formula; space group; case; method; remark; result; expt.
TeP2O6ClF; P3; -; r²SCAN+D3(BJ); doubtful: two programs disagree under rev-vdW-DF2; hole effective mass mh* harmonically averaged over directions 2.208 mₑ; -
orthorhombic perovskite ScAlO3 (100); -; 7.8 Å thick film; DFT (r2SCAN); -; E_vac − E_CBM 2.95 eV; -
GdRu2B2 (001); Fddd; 4.9 Å thick film; DFT (r2SCAN); -; "density of states N(E) averaged over approximately EF ± 0.2 eV 0.430 states/eV per atom; spin polarization near the Fermi level 6.09 %; largest local spin magnetic moment μ_spin 6.803 Bohr magnetons"; -
CuAl7; P4/mmm; Mn_Cu, 1-in-8 replacement; r²SCAN+rVV10; doubtful; total spin moment per cell 3.158 Bohr magnetons; -
PdAu2In; P4/mmm; -; SG4; -; density of states N(E) averaged over approximately EF ± 0.4 eV 0.412 states/eV per atom; -
Sc2Se3 (010); Fddd; 10.7 Å thick film; HISS; -; calculated direct band gap 2.158 eV; bulk Sc2Se3 (Fddd): band gap = 2.13 eV
In4GaTe3Se2; C2/m; neutral Ga-on-In antisite (site 1 of 2), 30-atom cell, from the pure elements; DFT (PBEsol); -; E_form 0.17 eV; -
dolerophanite (Cu2SO5); -; Bi_Cu (4-fold site), x_Bi = 25%; LDA+U; -; "total spin moment per cell 2 Bohr magnetons; largest local spin magnetic moment μ_spin 0.638 Bohr magnetons"; -
InGa4Sb5 (100); I-4; 9.8 Å thick film; hybrid DFT (HSE06); -; surface energy 0.69 J/m2; -
V7Rh (100); I4/mmm; 6.3 Å thick film; DFT (PBEsol); -; E_vac − EF 4.78 eV; -
Sc5GeTe5; C2/m; (100) surface, 12.1 Å film; HISS; -; density of states N(E) averaged over approximately EF ± 0.2 eV 0.303 states/eV per atom; -
Ti3Rh (001); Cmcm; 17.5 Å thick film; r²SCAN+SOC; -; density of states N(E) averaged over approximately EF ± 0.2 eV 0.990 states/eV per atom; -